Task: estimate the DFT-r2SCAN result for As substituting for Au in Pd3AuTe8 (C2/m) (1 in 4).
Answer: average DOS within approximately ±0.4 eV of the Fermi level 0.467 states/eV per atom

Q: What does DFT-PBEsol give for As substituting for S (site 2 of 3) in HfSnS3Te (P3m1) (1 in 12)?
A: The average DOS within approximately ±0.4 eV of the Fermi level is 0.273 states/eV per atom.

Q: What does HISS give for Pb incorporated on the Ga sublattice (Pb_{Ga}) (4-fold site) in Sr2Ni4Ga3Sn (C222, orthorhombic) (1 in 9)?
A: The average DOS within approximately ±0.4 eV of the Fermi level is 0.375 states/eV per atom.

Q: What does DFT-PBEsol give for Se incorporated on the As sublattice (Se_{As}) in InB2P2As (P3m1, trigonal) (1 in 4)?
A: The average DOS within approximately ±0.4 eV of the Fermi level is 0.256 states/eV per atom.

Q: What does DFT-r2SCAN give for NiAs-type VS?
A: The average DOS within approximately ±0.4 eV of the Fermi level is 0.765 states/eV per atom.

Task: estimate the HISS result for Zr2AuAg (I4/mmm, tetragonal).
Answer: average DOS within approximately ±0.4 eV of the Fermi level 0.878 states/eV per atom

Q: What does DFT-r2SCAN give for WN (P63mc, hexagonal)?
A: The average DOS within approximately ±0.4 eV of the Fermi level is 0.362 states/eV per atom.

Task: estimate the DFT (LDA) result for a neutral missing Nb atom (v_{Nb}) (next to 4 S and 2 Se) in NbMoS2Se2 (Imm2, orthorhombic) (24-atom cell).
Answer: average DOS within approximately ±0.4 eV of the Fermi level 0.275 states/eV per atom

Task: estimate the DFT-PBEsol result for V4AlSe8 (F-43m, cubic).
Answer: average DOS within approximately ±0.4 eV of the Fermi level 0.443 states/eV per atom, spin polarisation in the vicinity of the Fermi level -2.89 %, shear modulus (VRH average) 42.44 GPa, VRH-averaged elastic modulus E 106.9 GPa, second-order elastic constant C11 118.5 GPa and second-order elastic constant C12 51.67 GPa

Q: What does DFT-PBEsol give for a neutral missing Ca atom (v_{Ca}) in Ca2AgGa6Sn (P-4m2, tetragonal) (30-atom cell)?
A: The average DOS within approximately ±0.4 eV of the Fermi level is 0.279 states/eV per atom.

Q: What does DFT-HSE06 give for a neutral missing Cr atom (v_{Cr}) (8-fold site) in Mo4Cr5 (I4/mmm, tetragonal) (27-atom cell)?
A: The average DOS within approximately ±0.4 eV of the Fermi level is 0.513 states/eV per atom.

Task: estimate the DFT-r2SCAN result for a neutral Cu interstitial (Cu_{i}) in Ca4Cu3Zn (Pmm2, orthorhombic) (32-atom cell).
Answer: average DOS within approximately ±0.4 eV of the Fermi level 0.563 states/eV per atom

Q: What does SOGGA give for F incorporated on the O sublattice (F_{O}) in La6Sn2NO (Fm-3m, cubic) (1 in 4)?
A: The average DOS within approximately ±0.4 eV of the Fermi level is 0.829 states/eV per atom.

Task: estimate the DFT-HSE06 result for Mg incorporated on the Si sublattice (Mg_{Si}) in B27 TiSi (25% Mg).
Answer: average DOS within approximately ±0.4 eV of the Fermi level 0.491 states/eV per atom

Q: What does MN15-L give for Mo incorporated on the vanadium sublattice (Mo_{V}) in rutile VO2 (1 in 8)?
A: The average DOS within approximately ±0.4 eV of the Fermi level is 0.371 states/eV per atom, the spin polarisation in the vicinity of the Fermi level is 99.99 %, the total magnetization of the cell is 9 Bohr magnetons and the maximum local spin moment is 1.554 Bohr magnetons.

Q: What does DFT-r2SCAN give for Hf incorporated on the Nb sublattice (Hf_{Nb}) in β-Nb2C (P-31m, trigonal) (1 in 18)?
A: The average DOS within approximately ±0.4 eV of the Fermi level is 0.482 states/eV per atom.

Q: What does DFT-HSE06 give for a neutral W-on-Mo antisite defect (W_{Mo}) (site 3 of 3) in W7Mo5 (Cmmm, orthorhombic) (24-atom cell)?
A: The average DOS within approximately ±0.4 eV of the Fermi level is 0.396 states/eV per atom.

Q: What does HISS give for Zr incorporated on the Ta sublattice (Zr_{Ta}) in K3ScTa2O9 (P-3m1, trigonal) (1 in 6)?
A: The average DOS within approximately ±0.4 eV of the Fermi level is 0.480 states/eV per atom.

Q: What does DFT-PBEsol give for a neutral missing Ag atom (v_{Ag}) in Pd3AgCu2 (P4/mmm, tetragonal) (24-atom cell) (remark: doubtful)?
A: The average DOS within approximately ±0.4 eV of the Fermi level is 1.197 states/eV per atom.

Task: estimate the HLE17 result for Ca2Rh3Zn (R-3m).
Answer: average DOS within approximately ±0.4 eV of the Fermi level 0.651 states/eV per atom

Task: estimate the r2SCAN+D3(BJ)-ATM result for the Rh2Sb(100) surface (Pnma, orthorhombic) (8.5 Å film).
Answer: average DOS within approximately ±0.4 eV of the Fermi level 0.808 states/eV per atom

Task: estimate the DFT-r2SCAN result for SrZn2In (R3m, rhombohedral).
Answer: average DOS within approximately ±0.4 eV of the Fermi level 0.439 states/eV per atom

Task: estimate the HSE03 result for Zn incorporated on the Zr sublattice (Zn_{Zr}) in AlB2-type ZrB2 (1 in 8).
Answer: average DOS within approximately ±0.4 eV of the Fermi level 0.115 states/eV per atom

Task: estimate the DFT-PBEsol result for a neutral Ta interstitial in Ta2AlC (R3m) (28-atom cell).
Answer: average DOS within approximately ±0.4 eV of the Fermi level 0.364 states/eV per atom

Task: estimate the DFT (LDA) result for CuSbF6 (Fm-3m).
Answer: average DOS within approximately ±0.4 eV of the Fermi level 0.430 states/eV per atom and maximum local spin moment 0.000 Bohr magnetons

Task: estimate the r2SCAN+SOC result for W incorporated on the Pt sublattice (W_{Pt}) (site 1 of 2) in D0c Pt3Al (16.7% W).
Answer: average DOS within approximately ±0.4 eV of the Fermi level 0.766 states/eV per atom

Task: estimate the DFT-HSE06 result for Ni incorporated on the Cu sublattice (Ni_{Cu}) (next to 8 Au and 4 Zn) in Au4Cu3Zn (C2/m, monoclinic) (1 in 12).
Answer: average DOS within approximately ±0.4 eV of the Fermi level 0.258 states/eV per atom

Q: What does GAM give for Ir5Al6 (C2/m, monoclinic)?
A: The average DOS within approximately ±0.4 eV of the Fermi level is 0.263 states/eV per atom.

Task: estimate the DFT-HSE06 result for NbCoSi (P4/nmm, tetragonal).
Answer: average DOS within approximately ±0.4 eV of the Fermi level 0.337 states/eV per atom

Task: estimate the rev-vdW-DF2 result for Pd5Sn (R32, rhombohedral).
Answer: average DOS within approximately ±0.4 eV of the Fermi level 0.829 states/eV per atom

Q: What does r2SCAN+SOC give for a neutral Zr-on-Ti antisite (site 3 of 5) in Zr2Ti6Si7Ge (Cm) (32-atom cell)?
A: The average DOS within approximately ±0.4 eV of the Fermi level is 0.355 states/eV per atom.

Task: estimate the TPSS result for NbN (Pm-3m, cubic).
Answer: average DOS within approximately ±0.4 eV of the Fermi level 0.719 states/eV per atom